Simulation summary

Task: estimate the PBEsol result for a nitrogen dopant on an oxygen site (site 1 of 2) in YSi₂NbO₈ [I-4, tetragonal] (site fraction 1/16).
Answer: substitution energy 4.69 eV

Task: estimate the r2SCAN result for a (10-10)-oriented surface of wurtzite zinc sulfide (6.6 Å slab).
Answer: mean distance to the nearest neighbour 2.249 Å, distance between the film's outermost nuclei 4.726 Å and shortest distance between two atoms 2.211 Å

Task: estimate the SevenNet-l3i5 (machine-learned potential) result for NaLiTaNbO₆ [R3, rhombohedral].
Answer: volume 11.9 Å³/atom

Task: estimate the PBE+D3(BJ) result for SnBi₂Sb₂Te₇ [P-3m1, trigonal].
Answer: lattice constant a 4.352 Å and lattice constant c 23.60 Å

Q: What does AM05 give for a nitrogen dopant on an oxygen site in LaOH [P4/nmm, tetragonal] (site fraction 1/8)?
A: The largest spin moment on one atom is 0.403 μB.

Q: What does PBE give for a lead dopant on an aluminum site (site 5 of 8) in Al₈N₅P₃ [P3m1, trigonal] (dopant: Pb, 4.17%)?
A: The lattice constant a is 3.427 Å, the lattice constant c is 22.25 Å, the mean distance from the doped site to its 4 nearest neighbours is 2.587 Å and the change in volume per atom is 1.730 %.

Task: estimate the r2SCAN result for an aluminum dopant on a silicon site (next to 4 Hf and 4 Si) in HfSi₂ (hafnium disilicide) [C2/c, monoclinic] (site fraction 1/20).
Answer: density of states within about 0.4 eV of the Fermi level 0.197 states/eV per atom

Q: What does PET-OMAD-S (machine-learned potential) give for ScTaAlGaSi₂ [C2, monoclinic]?
A: The volume is 16.0 Å³/atom.